DFT results

compound  symmetry  case  theory  result
InB<sub>2</sub>As<sub>3</sub>  P-6m2, no. 187  external pressure of 2 GPa  LDA  density of states within about 0.4 eV of the Fermi energy 0.295 states/eV per atom
ordered Ta<sub>0.75</sub>Nb<sub>0.25</sub>Ni<sub>2</sub>  P3m1, no. 156  +4.5% [0001]/[1-100] shear strain  r²SCAN  density of states within about 0.4 eV of the Fermi energy 1.227 states/eV per atom; E<sub>strain</sub> 6.548 meV/atom; σ<sub>shear</sub> 3.672 GPa
HfW<sub>2</sub>TaO<sub>8</sub>  P2/m, no. 10  -  PW91  density of states within about 0.4 eV of the Fermi energy 0.481 states/eV per atom
CoNiSi<sub>4</sub>  R-3m, no. 166  -  r²SCAN  density of states within about 0.4 eV of the Fermi energy 0.179 states/eV per atom